Computed values

non-crystalline In–Ga–Zn oxide with [In]:[Ga]:[Zn] = 4:2:3, Zn atom (bonded to 5 O; to 4 O without the defect; 3.23 Å from the defect) at an O vacancy holding one H (charge -1; as H on metal; the missing O was bonded to 1 In, 1 Ga and 2 Zn; nearest metals Zn at 1.6 Å, Ga at 1.7 Å, Zn at 2.0 Å, In at 2.6 Å and Zn at 3.2 Å)
functional: r²SCAN
remark: such values missed their lab check; a learned potential made the glass; it may ionize in a larger cell; metals trap two of the electrons, and in HSE06 such forms are almost never as stable as charge +1
⁶⁷Zn NMR quadrupolar coupling parameter C_Q: 37.5 MHz
quadrupole asymmetry parameter η: 0.39

alpha-Al$_2$O$_3$, $\mathrm{Ru_{Al}}$, charge -2, spin 1/2, about C1 symmetry, nucleus: O with 3 Al at 1.75 to 1.86 Å and 1 Ru at 2.23 Å, 2.23 Å from the atom with the most spin
functional: r2SCAN on HSE06 geometries
remark: this charge is never the stable one; in a test radical the isotropic part was over 25% off the all-electron value
a$_{iso}$(¹⁷O): -82.5 MHz
A$_{dip}$(¹⁷O) (A∥ = A$_{iso}$ + 2A_dip): -9.86 MHz

gas-phase dissociation SnMe3(NiPr2) → SnMe2(NiPr2) + CH3
functional: PBE0-D3(BJ)//ωB97X-D3(BJ)
remark: not checked against measurements
dissociation energy at 0 K: 2.71 eV

rock-salt PbS, $\mathrm{W_{Pb}}$
functional: HSE
shortest W–S separation, defect charge +1: 2.53 Å
off-centre displacement of the W atom at charge +1: 0.03 Å

interstitial C at the coincidence interface of Si-terminated CoSi2(111) with N-terminated wurtzite AlN(000-1), 1.10 nm² of interface per solute atom, surface cell ratio 9:13, relative rotation 13.9°, residual AlN strain 0.7% / 0.7%
functional: RPBE
remark: not checked against measurements; an idealized interface, with no sites tried inside the AlN; it's nearly two separate defects in one place
segregation energy from its most stable form, which pushes one Co off its site into an interstice, in bulk CoSi2 (negative if bound) (most stable site): -1.99 eV

2H-Se$_2$W (P6$_3$/mmc), $\mathrm{N_{Se}}$, 2H polytype, at the measured lattice, charge -1, C3v symmetry, local vibrational mode: the highest of 3, 2-fold degenerate
functional: r²SCAN
isotopic shift in harmonic frequency on replacing the defect's ¹⁴N with ¹⁵N: -18.7 cm^-1

F-covered Ta(110) (0.8 F atoms per nm² on the terrace), etch step *TaO + *F → TaOF(g) (the Ta is an adatom, and takes F from the terrace), 1.23 nm² surface cell
functional: r2SCAN+rVV10
remark: not checked against measurements; a higher saddle may lie on the way
kinetic barrier: 0.34 eV
reverse activation energy from the adsorbed products: 0.69 eV
overall barrier including desorption (largest rise from any state to a later one): 6.02 eV

bare Mo(110) surface, band of the Mo-O stretch of O bonded to C and three Mo (the higher in wavenumber of 2 such; one mode per cell) at the reacting site before the step OMe* → H2C=O* + H* (earlier: OMe is adsorbed alone), cell area 1.1 nm²
functional: r2SCAN+rVV10
remark: not checked against measurements
infrared intensity per cell for polarization perpendicular to the surface: 0.0 km/mol

bilayer of GaSe-type Ga2SSe (S-Ga-Ga-Se from the bottom) on GaS in AbbA BccB stacking, stacking written from the bottom layer up, anion sites capitalized, lattice mismatch fully accommodated by strain
functional: optB86b-vdW
remark: not checked against measurements; sensitive to the choice of valence shells
perpendicular distance between facing atomic planes of neighbouring layers: 3.111 Å

solid Pr(phen)(S2CNEt2)3, molecular crystal, sp. gr. P21/c, Z(primitive) = 4
functional: rev-vdW-DF2
average Pr–S bond length: 2.932 Å
average Pr–N bond length: 2.634 Å
nearest S–H distance between neighboring molecules: 2.59 Å
nearest C–H distance between neighboring molecules: 2.70 Å
closest intermolecular H···H contact: 2.14 Å

CH$_3$CH$_2$I adsorbed on Ru(0001) precovered with 0.6 cymene per nm², 1.59 nm² cell, cymene: p-cymene
functional: RPBE//rev-vdW-DF2
remark: the same calculation in rev-vdW-DF2 missed its lab check on clean surfaces; the clean surface's cell may differ in width
change in adsorption energy relative to the clean surface (positive = weaker binding): 0.16 eV

AlGaSb$_2$ (P$\bar{4}$m2), $\mathrm{Ru_{Al}}$, chemically ordered alloy
functional: DD-RSH-CAM
shortest Ru–Sb separation, defect charge -2: 2.60 Å
off-centre displacement of the Ru atom at charge -2: 0.01 Å